Simulation summary

At the r2SCAN level, a Ga atom (with a share of the trapped electrons; neighbours O at 1.86, 1.91 and 1.94 Å; nearest metal Zn at 2.38 Å; 1.71 Å from the defect) at an O vacancy (charge 0; the missing O was bonded to 2 In, 1 Ga and 1 Zn; nearest metals Ga at 1.7 Å, Zn at 1.7 Å, In at 2.5 Å, In at 3.0 Å and Ga at 3.5 Å) in amorphous In-Ga-Zn oxide (In:Ga:Zn = 5:1:3) (remark: not checked against measurements; a learned potential made the glass; with the core hole its sign may differ) shows an initial-state ΔBE(Ga 1s) vs. the Ga mean in the defect-free film of -0.27 eV and an initial-state Ga 1s core-level binding energy shift relative to the same atom in the defect-free structure of -0.27 eV. According to r2SCAN+rVV10, Ruddlesden-Popper Sr2TiO4 with 1 Sr replaced by Pb per 4 formula units (stress-free, space group Cm, the ideal Ruddlesden-Popper cell's axes a ≤ b) (remark: this method missed its lab check; the cell is polar, so this may be a frozen ferroelectric's response) has an a-axis soft-mode frequency of 142 cm⁻¹, a polar soft-mode frequency ω_SM along b of 139 cm⁻¹, a soft-mode frequency (E ∥ c) of 211 cm⁻¹, a relative contribution of the soft mode to the lattice dielectric constant along a of 0.49, a Δε_soft/ε_ion along b of 0.34 and a relative contribution of the soft mode to the lattice dielectric constant along c of 0.21. At the PBE0-D3(BJ)//ωB97X-D3(BJ) level, gaseous ZrF(OH) (name: fluoro(hydroxo)zirconium) (remark: not checked against measurements; a ground state's spin is unsure) shows an adiabatic ionization energy of 6.67 eV, an EA (vertical) of 0.64 eV and an AEA of 0.67 eV. At the rev-vdW-DF2 on r2SCAN+rVV10 geometries level, the reaction Si-O + H2O → Si-OH + H-O of one molecule with one Si-O bond in amorphous-phase La2Si2O7 (local geometry of one site picked for a low-energy final state: 1.62 Å bond from the attacked Si (4 O ligands) to the leaving O (bound to 1 Si and 2 La, angles to the bond 100° and 145°)) (remark: barely checked against measurements; a learned potential made the glass; other bonds change too; probably about 0.2 eV too low, to judge by coupled cluster on molecules; the search is unsure in glasses with a metal; a higher saddle may lie on the way) shows a reaction barrier measured from the free molecule and the empty glass of 0.67 eV. At the PBE0-D3(BJ)/SMD//B3LYP-D4 level, aqueous-phase scission of the germanium–silicon bond in Ge(SiH3)2F-SiH3 (a molecular model for SiGe) by the OH⁻ ion (3 additional explicit water molecules, 1 M etchant, associative mechanism) (remark: this method missed its lab check) shows a free energy of the pre-reaction complex with respect to the isolated reactants at 25 °C of 21.3 kJ mol⁻¹, a ΔG(separated reactants → TS1) for Ge-O formation with 2 H transfers at 25 °C of 32.3 kJ mol⁻¹, a G(first intermediate, adduct) − G(separated reactants) at 25 °C of -7.5 kJ mol⁻¹, a Gibbs free energy of TS2 (Ge–Si bond cleavage) relative to the separated reactants at 25 °C of 110.1 kJ mol⁻¹, a G(INT2) − G(separated reactants) at 25 °C (bond broken, new group on the center) of 83.0 kJ mol⁻¹ and a relative Gibbs energy of the third transition state (hydrogen transfer, 25 °C, separated reactants = 0) of 87.6 kJ mol⁻¹. According to r2SCAN+rVV10, the band of the wag of NH2 bonded to Al and Hf (mixed with the twist of NH2 bonded to Al and Hf; 2 modes per cell) at the reacting site after the step N-H* + Hf(NEtMe)4 → N-Hf(NEtMe)3* + HNEtMe on AlN(10-10) surface with each top-layer Al capped by one NH2 and each top-layer N by one H (0.9 nm² surface cell) (remark: not checked against measurements; noisy force constants; the product may have lower forms) has an IR intensity per cell with the field normal to the surface of 62 km/mol. At the ωB97X-D3(BJ) level, gaseous GaOI⁺ (doublet, cation of: iodooxogallium) shows a Ga–O distance of 1.761 Å, a Ga–I distance of 2.332 Å and an angle between the Ga–I and Ga–O bonds of 180 °. According to r2SCAN+rVV10, CoCp2 adsorbed on α-quartz SiO2(0001) with 9.7 geminal silanols per nm² (0.70 intact molecules per nm²) has a surface deformation energy of 0.17 eV, an adsorbate distortion energy of 0.02 eV, an interaction energy of the strained adsorbate and surface in the distortion/interaction analysis of -0.70 eV and a nonlocal vdW term of the adsorption energy of -0.39 eV. At the CCSD(T)//ωB97X-D3(BJ) level, dissociative ionization of gaseous SiI4 into SiI3 + I⁺ + 2 e⁻ by electron impact (remark: not checked against measurements) shows an E_th (thermochemical, 0 K) of 12.98 eV. At the r2SCAN+rVV10 level, the polar Pca2₁ phase of ZrO2 with 6.25 cat.% Ge ((001) thin film, in-plane biaxial strain +1%, one Zr30Ge2O64 quasirandom supercell, homogeneous ferroelectric switching with the path passing through the tetragonal polymorph) (remark: not checked against measurements; the tetragonal structure is distorted) shows a polarization reversal barrier of 18.4 meV per formula unit, a total energy change on polarization reversal with the dopant configuration frozen of 9.9 meV per formula unit and a spontaneous polarisation along c, taken as half the switched charge of 39.1 μC cm⁻². At the LDA level, wurtzite AlN containing 8.33 at.% lutetium relative to total cations ((0001) film, +1% biaxial strain, one Al44Lu4N48 SQS, single-domain) (remark: not checked against measurements) shows a C11 of 345 GPa, a C12 of 134 GPa, a C13 of 120 GPa, a C33 of 290 GPa and a C44 of 112 GPa. At the a collision-limit estimate on r2SCAN-D4//PBE0-D3(BJ) with Lindemann falloff level, the gas-phase reaction Al(CH3)ClI → Al(CH3)I + Cl (remark: not checked against measurements) shows a log10(k_max / s⁻¹) at 300 °C in 100 Pa N2, with k_max an upper bound on the rate constant of -27.5.